Simulation summary

GaN, substitutional F on the N site paired with substitutional Li on the Ga site, charge 0, Cs symmetry, local vibrational mode: the 4th highest of 6, in a phonon gap; DFT-r2SCAN; KE(defect Li)/KE(mode) 0.27; fractional contribution to the mode's kinetic energy from the larger contributor of 2 nitrogen atoms 1.96 Å from the defect's lithium 0.20; mode kinetic energy fraction on N at 1.96 Å from the defect Li atom (lower value of 2 such neighbors) 0.19; inclination to the c axis of the motion of the lithium atom in the defect 88 °
GaAs, substitutional O on the As site paired with substitutional Si on the Ga site, charge +2, Cs symmetry, local vibrational mode: the highest of 4, shared by the defect's O and Si; DFT-r2SCAN; KE(defect O)/KE(mode) 0.64; KE(defect Si)/KE(mode) 0.36; angle of the mode eigenvector to a ⟨111⟩ axis at the defect's oxygen atom 14 °
AlAs, substitutional O on the As site, charge -1, Cs symmetry, local vibrational mode: the 3rd highest of 8, mostly of atoms other than the defect's O, in a phonon gap; DFT-r2SCAN; fractional contribution to the mode's kinetic energy from the larger contributor of 2 aluminum atoms 1.85 Å from the defect's oxygen 0.18; mode kinetic energy fraction on Al at 1.85 Å from the defect O atom (lower value of 2 such neighbors) 0.18; KE(defect O)/KE(mode) 0.10; fractional contribution to the kinetic energy of the mode from one aluminum atom located 1.98 Å from the defect oxygen 0.08; fraction of the mode's kinetic energy on a nearby As atom (larger contribution of 2 such atoms) 0.03; fraction of the mode's kinetic energy on a nearby As atom (smaller contribution of 2 such atoms) 0.03
cubic Y2O3 (space group Ia-3), substitutional Ca on the Y site paired with substitutional Si on the Y site, charge 0, C1 symmetry, local vibrational mode: the highest of 4, mainly a stretch of O-Si; DFT-r2SCAN; KE(defect Si)/KE(mode) 0.48; fractional contribution to the kinetic energy of the mode from one oxygen atom located 1.67 Å from the defect silicon 0.37; fractional contribution to the mode's kinetic energy from the larger contributor of 2 oxygen atoms 1.69 Å from the defect's silicon 0.06; mode kinetic energy fraction on O at 1.69 Å from the defect Si atom (lower value of 2 such neighbors) 0.04; angle of the mode eigenvector to a ⟨111⟩ axis at the defect's silicon atom 14 °
m-HfO2, substitutional Ca on the Hf site paired with substitutional S on the O site, charge +4, at a 3-fold site of O, C1 symmetry, local vibrational mode: the highest of 3, mainly a stretch of O-S; DFT-r2SCAN (remark: the structure may be metastable in r2SCAN); fractional contribution to the kinetic energy of the mode from one oxygen atom located 1.55 Å from the defect sulfur 0.53; KE(defect S)/KE(mode) 0.34; fractional contribution to the mode's kinetic energy from the larger contributor of 2 oxygen atoms 1.57 Å from the defect's sulfur 0.06; mode kinetic energy fraction on O at 1.57 Å from the defect S atom (lower value of 2 such neighbors) 0.02
2H-MoS2, substitutional N on the S site paired with substitutional Ti on the Mo site, 2H polytype, at the measured lattice, charge -1, Cs symmetry, local vibrational mode: the 5th highest of 5, mostly of atoms other than the defect's N, in a phonon gap; DFT-r2SCAN; normalized kinetic energy distribution (KED) weight of the S atom contributing most to the mode out of 3 nearby 0.34; kinetic energy distribution (KED) fraction for one molybdenum atom 1.98 Å from the defect's nitrogen 0.14; kinetic energy distribution (KED) fraction for one molybdenum atom 1.99 Å from the defect's nitrogen 0.14; normalized kinetic energy distribution (KED) weight of the S atom contributing 2nd most to the mode out of 3 nearby 0.07; modal KE fraction (nearby S, 3rd highest value of 3) 0.06; kinetic energy distribution (KED) fraction for one titanium atom 1.96 Å from the defect's nitrogen 0.04
4H-SiC, substitutional Al on the Si site paired with O in an interstitial position, 4H polytype, charge +1, Cs symmetry, local vibrational mode: the 3rd highest of 4, mainly a stretch of Si-O, in a phonon gap; DFT-r2SCAN; kinetic energy distribution (KED) fraction for one carbon atom 1.97 Å from the defect's aluminum 0.32; KE(defect O)/KE(mode) 0.24; kinetic energy distribution (KED) fraction for one silicon atom 1.73 Å from the defect's oxygen 0.12; mode KE fraction on one nearby Si 0.05; KE(defect Al)/KE(mode) 0.03; kinetic energy distribution (KED) fraction for one carbon atom 1.33 Å from the defect's oxygen 0.03
InP, substitutional Be on the In site paired with substitutional Mg on the In site, charge 0, Cs symmetry, local vibrational mode: the highest of 11 found about its light atoms; DFT-r2SCAN (remark: the defect has a further local mode, which wasn't calculated; further local modes may be missing); KE(defect Be)/KE(mode) 0.85; kinetic energy distribution (KED) fraction for one phosphorus atom 2.21 Å from the defect's beryllium 0.06; kinetic energy distribution (KED) fraction for one phosphorus atom 2.24 Å from the defect's beryllium 0.05; mode KE fraction on one P at 2.19 Å from defect Be (higher of 2 values) 0.02; squared amplitude of the normalised mass-weighted eigenvector on a P atom 2.19 Å from the defect Be, smaller of 2 such values 0.02; angle of the mode eigenvector to a ⟨100⟩ axis at the defect's beryllium atom 2 °
Ge, C on a lattice site paired with N on a lattice site, at the measured lattice, charge -1, C3v symmetry, local vibrational mode: the 3rd highest of 3, shared by the defect's N and C; DFT-r2SCAN (remark: the cell may be too small); kinetic energy fraction of the mode localized on the 2nd largest contributor of the 3 Ge neighbors at 1.95 Å from the defect N 0.02; mode KE fraction on one Ge at 1.95 Å from defect N (3rd highest of 3 values) 0.02; angle of the mode eigenvector to a ⟨111⟩ axis at the defect's carbon atom 0 °
bixbyite In2O3, substitutional Mo on the In site paired with substitutional N on the O site, charge +1, C1 symmetry, local vibrational mode: the highest of 2, mainly a stretch of Mo-N; DFT-r2SCAN; KE(defect N)/KE(mode) 0.85; kinetic energy distribution (KED) fraction for one molybdenum atom 1.78 Å from the defect's nitrogen 0.08; angle of the mode eigenvector to a ⟨110⟩ axis at the defect's nitrogen atom 11 °
rhombohedral LaAlO3, substitutional Mg on the Al site paired with H in an interstitial position, charge 0, C1 symmetry, local vibrational mode: the 4th highest of 4, mostly of atoms other than the defect's H and Mg; DFT-r2SCAN (remark: may depend on the cell's size and k-points; may lie within the host's longitudinal optical band); fractional contribution to the kinetic energy of the mode from one oxygen atom located 1.92 Å from the defect magnesium 0.50; fractional contribution to the kinetic energy of the mode from one oxygen atom located 1.95 Å from the defect magnesium 0.08; KE(defect Mg)/KE(mode) 0.04; fractional contribution to the kinetic energy of the mode from one oxygen atom located 2.00 Å from the defect magnesium 0.03; fractional contribution to the kinetic energy of the mode from one oxygen atom located 1.99 Å from the defect magnesium 0.03
α-quartz GeO2 (space group P3121), vacancy of O next to interstitial H, charge -1, C2 symmetry, local vibrational mode: the highest of 4, mainly a stretch of O-H; DFT-r2SCAN (remark: the structure may be metastable in r2SCAN); KE(defect H)/KE(mode) 0.94; fractional contribution to the kinetic energy of the mode from one oxygen atom located 0.97 Å from the defect hydrogen 0.06; inclination to the c axis of the motion of the hydrogen atom in the defect 90 °
hexagonal La2O3 (space group P-3m1), substitutional Si on the La site paired with H in an interstitial position, charge -2, C1 symmetry, local vibrational mode: the 5th highest of 5, mainly a stretch of O-Si; DFT-r2SCAN (remark: the structure may be metastable in r2SCAN); fractional contribution to the kinetic energy of the mode from one oxygen atom located 1.72 Å from the defect silicon 0.54; KE(defect Si)/KE(mode) 0.37; inclination to the c axis of the motion of the silicon atom in the defect 63 °
ordered Hf0.5Zr0.5O2 (space group Pc), substitutional Ga on the Hf site paired with substitutional N on the O site, polar orthorhombic phase, Hf and Zr in alternate (001) planes, charge +1, at a 3-fold site of O, C1 symmetry, local vibrational mode: the only one, mainly a stretch of O-N; DFT-r2SCAN; KE(defect N)/KE(mode) 0.50; fractional contribution to the kinetic energy of the mode from one oxygen atom located 1.39 Å from the defect nitrogen 0.49